Calculated properties

* C28H2O10N28S4 in P-1, gap: HSE06, wavelength: 589, thickness: 500: an independent-particle absorption spectrum (r²SCAN, shifted to HSE06's gap) computed energy of the absorption threshold above the fundamental gap 1.19 eV, refractive index at 589 nm 2.01, optical birefringence at 589 nm 0.907
* V3Fe5Zn2 in I4/mmm: r²SCAN volume 13.8 Å^3/atom
* As7Te7Cl6F in R3, (0001) surface: r²SCAN+rVV10 surface energy σ 0.25 J/m^2
* CaCu3HfTc3O12 in P1: r²SCAN+U energy gain ΔE of the lowest spin order identified, collinear or noncollinear, vs. the candidate's own order 0.0 meV per magnetic atom, energy gain of noncollinear order at fixed geometry 0.0 meV per magnetic atom, energy gain of noncollinear order over the lowest collinear state 0.0 meV per magnetic atom, E(lowest coplanar or collinear) − E(noncoplanar) 0.0 meV per magnetic atom, net magnetization after relaxing the spin orientations 0.00 T, net magnetic moment per magnetic atom with unconstrained spin directions 0.00 μB